DFT results

* an O vacancy near the interface of amorphous Al2O3 on ZnO(11-20), 3.8 Å into the ZnO from interface 1, at a site bonded to 4 Zn: r2SCAN (remark: one site in one model; the same calculation in HSE06 missed its lab check) defect transition level (+2/0) above E$_V$ of ZnO 0.73 eV